Computed values

(010)-oriented CoZrGe surface (space group Pnma), film 9.7 angstroms in thickness by r2SCAN -> DOS within ~0.2 eV of EF 0.787 states/eV per atom
Sn2Co2CuAg3 (space group R-3m) by PBEsol -> DOS within ~0.4 eV of EF 0.622 states/eV per atom